Calculated properties

amorphous oxide with a metal composition of In:Ga:Zn = 1:1:4, O atom (bonded to 1 Ga and 3 Zn; 3.12 Å from the defect) at an O vacancy holding one H (charge +1; as H on metal; the missing O was bonded to 1 In and 3 Zn; nearest metals Zn at 1.9 Å, Zn at 1.9 Å, Zn at 1.9 Å, In at 2.4 Å and Zn at 3.4 Å); DFT (r2SCAN) (remark: such values missed their lab check; a learned potential made the glass); quadrupole coupling C_Q of ¹⁷O: 2.46 MHz; field-gradient asymmetry η: 0.89
Ti(OMe)4 adsorbed on bare Mo(110), molecular adsorption, coverage 0.89 nm⁻²; r2SCAN+rVV10; net Bader charge on the adsorbate: -0.96 e; work function change on adsorption: -1.46 eV